First-principles data

| crystal | case | theory | remark | result |
|---|---|---|---|---|
| the aqueous cleavage of the Si-O bond of Si(OH)3-OH by OH⁻ | 1 further explicit water, etchant at 1 mol/L, associative path | PBE0-D3(BJ)/SMD//B3LYP-D4 | this method missed its lab check; with so few waters the separated reactants lie too high, so the etchant seems too reactive | ΔG of the reactant complex vs. separated reactants (25 °C) -29.8 kJ/mol; Gibbs free energy difference ΔG at 25 °C of transition state 1 (Si-O formation accompanied by H transfer) with respect to the sum of the isolated reactants 23.3 kJ/mol; G(adduct intermediate) − G(separated reactants) at 25 °C -8.3 kJ/mol; free energy of the second transition state (Si–O bond breaking and hydrogen transfer) with respect to the isolated reactants at 25 °C 23.1 kJ/mol; Gibbs energy ΔG of the post-reactive complex relative to the reactants at infinite separation (25 °C) -28.7 kJ/mol |
| aqueous cleavage of the Si-N bond of Si(OPO(OH)2)(OH)2-NHSiH3 (a cluster model of nitride in phosphoric acid) by HF with HCl | 3 additional explicit water molecules, 1 M preassociated etchant, associative pathway | ωB97M-V/C-PCM//B3LYP-D4 | this method missed its lab check | ΔG of the reactant complex vs. separated reactants (25 °C) -21.2 kJ/mol; Gibbs free energy difference ΔG at 25 °C of transition state 1 (Si-F formation accompanied by H transfer) with respect to the sum of the isolated reactants -12.6 kJ/mol; G(adduct intermediate) − G(separated reactants) at 25 °C -57.0 kJ/mol; relative free energy of TS2 at 25 °C (Si-N cleavage, separated reactants taken as zero) -37.2 kJ/mol; Gibbs energy ΔG of the post-reactive complex relative to the reactants at infinite separation (25 °C) -83.3 kJ/mol |